Ti$_{6}$ON (space group P-31c) was studied in r2SCAN meta-GGA, where its lightness (L*) equals 77, its a* coordinate in CIELAB color space equals 2, its CIE 1976 b* coordinate equals 1 and its colour coordinate C* (CIELAB) equals 2.
PuLiBr$_{4}$ (space group P2/m) was studied in r2SCAN+rVV10, where its E$_{form}$ equals -1.82 eV per atom.